Calculations on Ba$_2$SrBi$_2$ (Cmc2$_1$) with r²SCAN+rVV10 yield an electron DOS effective mass of 0.41 m_0, a conduction band effective density of states N$_c$ at 300 K of 6.5e+18 cm⁻³, an energy separation between the two lowest conduction bands of 0.61 eV, a m$_h$* of 0.74 m_0, a m$_{dh}$* of 0.84 m_0 and an effective density of states in the valence band at 300 K of 1.9e+19 cm⁻³.